Calculated properties

| formula | case | theory | remark | relative energy of substitutional H, referenced to the most stable H state there [eV] | interstitial H energy relative to the most stable H site there [eV] |
|---|---|---|---|---|---|
| H diffusion along the coincidence interface of Ru(0001) with β-Si3N4(0001) | periodic interface cell with 25:3 surface cells, 30° between the lattices, Si3N4 strain 2.6% × 2.6% | RPBE | the same calculation in r2SCAN missed its lab check; an idealized interface | 1.26 | 0.00 |